Calculated properties

crystal  symmetry  method  result
LiEuSb  Pnma  r²SCAN+rVV10  states at the Fermi level per eV per atom of its element (Eu 5d) 0.13; states at the Fermi level per eV per atom of its element (Eu 4f) 0.26; states at the Fermi level per eV per atom of its element (Sb 5s) 0.001; states at the Fermi level per eV per atom of its element (Sb 5p) 0.035
TiPt3Al2  P-3m1  r2SCAN  states at the Fermi level per eV per atom of its element (Ti 3d) 1.19; states at the Fermi level per eV per atom of its element (Pt 5d) 0.32; states at the Fermi level per eV per atom of its element (Al 3p) 0.26